GaPuF6 (R-3m, No. 166)
functional: DFT (r2SCAN)
ΔEf: -3.46 eV per atom

Rb2Ag3Cl8 (P4/mmm, No. 123)
functional: r2SCAN+rVV10
ΔEf: -1.13 eV per atom

SrCuW2O8 (P-1, No. 2)
functional: DFT (r2SCAN)
ΔEf: -2.29 eV per atom

Ag2NiGaF8 (P2/m)
functional: r2SCAN+U
ΔEf: -2.04 eV per atom

La4SnAs2Te (P2/m)
functional: r2SCAN+rVV10
ΔEf: -1.62 eV per atom

AcMnPtO6 (P312, No. 149)
functional: DFT (r2SCAN)
ΔEf: -1.96 eV per atom

RbLaHgSe3 (Cmcm)
functional: r2SCAN+rVV10
ΔEf: -1.48 eV per atom

Ti2Mo6Al (C2/m, No. 12)
functional: DFT (r2SCAN)
ΔEf: -0.13 eV per atom